| formula | symmetry | case | functional | minimum N–P interatomic distance in charge state +2 [Å] | minimum N–P interatomic distance in charge state +1 [Å] | minimum N–P interatomic distance in charge state 0 [Å] | minimum N–P interatomic distance in charge state -1 [Å] |
|---|---|---|---|---|---|---|---|
| ordered Ga₀.₂₅Al₀.₇₅P | P4̄3m | interstitial nitrogen atom, ordered alloy | DD-RSH-CAM | 1.64 | 1.60 | 1.65 | 1.70 |